{"compound": "NaBe4VO7", "space_group": "P63mc", "method": "DFT (r2SCAN)", "largest spin moment on one atom [μB]": 0.000}
{"compound": "NiO", "space_group": "R-3m", "measured": "ordered moment 2 μB (rhombohedral, for Ni, neutron diffraction)", "method": "PBE+U", "largest spin moment on one atom [μB]": 1.710}